Compound, Space group, System, Functional, Remark, Result
AlGaHfMoO8, "Cm, monoclinic", -, WC, doubtful: it includes the strain energy of another functional's geometry, formation energy -2.49 eV/atom
Zn6S5Se, P3m1, "As substituting for S (site 3 of 5), 1 in 20", DFT-PBE, -, ΔE_sub 2.37 eV
HfZrSe4, -, "Hf_Zr× in a sheet, 36-atom supercell, elemental reference states", DFT-PBEsol, -, ΔEf 0.02 eV
B2PN, "P-4m2, tetragonal", "O_N, site fraction 1/8", DFT-PBEsol, -, calculated energy gap between occupied and unoccupied states 0.000 eV
Nb3B2, "P4/mbm, tetragonal", "P_B, site fraction 1/12", DFT-PBE, -, density of states N(E) averaged over approximately EF ± 0.4 eV 0.305 states/eV per atom
HfTiO4, "I4_1md, tetragonal", "(110) surface, 7.1 Å thick", DFT-PBE, -, conduction band minimum below the vacuum level 5.04 eV
PdNi7Ge4Si4, "Pm, monoclinic", "In_Ge (site 2 of 4), 25% In doping", DFT-PBE, -, density of states N(E) averaged over approximately EF ± 0.4 eV 0.313 states/eV per atom
KO3Br, R3m, "(11-20) surface, 11.8 Å film", DFT-PBEsol, -, calculated band gap 4.01 eV